DFT results

We ran TASK on the (0 1 0) facet of InAl2AsSb2 (space group Imm2, orthorhombic) (thickness t = 6.5 Å) and found that its EA is 4.6 eV.
When the (110) surface of MgCoZn12 (space group C2/m) (11.7 Å film) is calculated with HISS, the density of states within about 0.2 eV of the Fermi energy is 0.218 states/eV per atom.
When Sn_Pb (q = 0) in PbSn2S3 (space group P-1, triclinic) (supercell size: 36 atoms) is calculated with mBEEF, the theoretical max. energy gap near E_F is 1.265 eV and the theoretical energy separation between the highest filled and lowest empty states is 1.265 eV.
When VPd2Zn (space group P4/mmm, tetragonal) is calculated with r²SCAN+D3(BJ), the density of states within about 0.2 eV of the Fermi energy is 0.583 states/eV per atom and the mean magnitude of the group velocity on the Fermi surface is 4.135 10⁵ m/s.
We ran HSE06 on GaB2P3 (space group Imm2, orthorhombic) and found that its length of lattice vector a is 3.380 Å, its lattice parameter b is 10.23 Å, its length of lattice vector c is 4.892 Å, its crystallographic density D_x is 3.619 g/cm3, its average nearest-neighbor distance is 2.030 Å and its minimum distance between any two atoms is 1.981 Å.
We ran r2SCAN on RuW3Ni2Cu2Al8 (space group Fmmm) and found that its average volume per atom is 14 Å³/atom.
When Nb3V2C2N3 (space group P3m1, trigonal) is calculated with r²SCAN+SOC, the density of states within about 0.4 eV of the Fermi energy is 0.505 states/eV per atom.
When Zn_Hf (q = 0) in MgZnHfO4 (space group Imma, orthorhombic) (supercell size: 28 atoms) is calculated with r2SCAN, the average outward movement of the atoms coordinating the defect site is -0.011 Å and the maximum change in position of a host atom is 0.071 Å.
When the (100) surface of Sc4Bi2O (space group I4/mmm) (10.7 Å film) is calculated with HSE06 (remark: doubtful: it includes the strain energy of another functional's geometry), the surface energy per unit area is 0.9 J m⁻².
When the (11-20) facet of WCoNi2Si5 (space group P3m1, trigonal) (thickness t = 7.5 Å) is calculated with r2SCAN, the average nearest-neighbor distance is 2.293 Å, the separation of the film's two opposite outermost atomic planes is 5.762 Å and the minimum distance between any two atoms is 2.246 Å.
When a (110) thin film of PdAl2 (thickness t ≈ 15 Å) is calculated with optB86b-vdW, the density of states within about 0.2 eV of the Fermi energy is 0.408 states/eV per atom.
We ran r²SCAN+rVV10 on Fe_Co in CoPtPdCu (space group P4mm, tetragonal) (1 out of 8) and found that its density of states within about 0.4 eV of the Fermi energy is 0.639 states/eV per atom, its spin polarisation of the electronic states near the Fermi level is -48.66 %, its total magnetic moment per cell is 22.35 μB and its largest single-site spin moment (m_max) is 3.448 μB.
We ran PET-OMat-S (machine-learned potential) on Ca2Ni6CuAg3 (space group Imm2, orthorhombic) and found that its average volume per atom is 16 Å³/atom.
When the (010) surface of PtNiZn3 (space group C2/c) (13.6 Å film) is calculated with r2SCAN, the average nearest-neighbor distance is 2.569 Å, the separation of the film's two opposite outermost atomic planes is 12.12 Å and the minimum distance between any two atoms is 2.533 Å.
We ran r2SCAN on the (1 1 0) facet of Ti2CoPd (space group P4/mmm, tetragonal) (thickness t = 7.9 Å) (remark: doubtful) and found that its surface energy per unit area is 1.9 J m⁻².
When a neutral Pt vacancy (site 2 of 3) in SnPt3Se8 (space group P2/m) (24-atom cell, from the pure elements) is calculated with BEEF-vdW (remark: doubtful: it includes the strain energy of another functional's geometry), the ΔE_f is 3.0 eV.
We ran PBEsol on the (11-20) facet of NaYTl2Cl6 (space group R-3, rhombohedral) (thickness t = 15.0 Å) and found that its theoretical electronic band gap is 3.5 eV.
We ran PBEsol on W_Ti in MAX-phase Ti2GaC (1 out of 16) and found that its density of states within about 0.4 eV of the Fermi energy is 0.371 states/eV per atom.
When Ni_Al in BaSrPdAl (space group R3m, rhombohedral) (1 out of 7) is calculated with r²SCAN+rVV10, the substitution energy E_sub is 0.8 eV.
We ran SCAN+rVV10 on a two-dimensional crystal of Ni2AsSe2 (space group P63/mmc, hexagonal) (4 monolayers) and found that its workfunction is 5.3 eV.
When V_Cl (q = 0) (2-fold site) in Cd3AsCl2Br (space group Pm, monoclinic) (supercell size: 28 atoms) is calculated with r²SCAN+D4, the total magnetic moment per cell is 1 μB and the largest single-site spin moment (m_max) is 0.147 μB.
When Ni_N in pyrite-type GeN2 (space group Pa-3, cubic) (1 out of 16) is calculated with HISS, the theoretical max. energy gap near E_F is 2.430 eV, the theoretical energy separation between the highest filled and lowest empty states is 2.430 eV, the total magnetic moment per cell is 1 μB and the largest single-site spin moment (m_max) is 0.552 μB.
We ran HSE06+D3 on PbRuO3 (space group P21/m, monoclinic) and found that its mean nearest-neighbour (NN) distance of ruthenium for a coordination number of 6 is 2.006 Å.
We ran HSE06 on V_Sr (q = 0) (site 2 of 2) in Sr2LaInTe4 (space group P2/m, monoclinic) (supercell size: 32 atoms) and found that its theoretical max. energy gap near E_F is 0.734 eV and its theoretical energy separation between the highest filled and lowest empty states is 0.000 eV.